Computed values

La3Ag2Al7 in R-3m; DFT-r2SCAN; C11 141 GPa; C12 40.5 GPa; C13 51.9 GPa; C33 146 GPa; C44 55.5 GPa; C14 -6.5 GPa
Se5 Sr6 in C2/m, monoclinic; r2SCAN+rVV10; C44 30.8 GPa; C55 31.4 GPa; C66 25.7 GPa; C15 -7.4 GPa; C25 7.2 GPa; C35 0.1 GPa
C₁₄H₁₆N₂O₆Zn in P2₁/c, monoclinic; r2SCAN+rVV10; C44 10.1 GPa; C55 13.8 GPa; C66 9.4 GPa; C15 14.5 GPa; C25 4.4 GPa; C35 8.1 GPa
Au1 Ca1 Si3 Y1 in Fmmm, orthorhombic; DFT-r2SCAN; C11 222 GPa; C12 36.4 GPa; C13 78.9 GPa; C22 122 GPa; C23 40.9 GPa; C33 218 GPa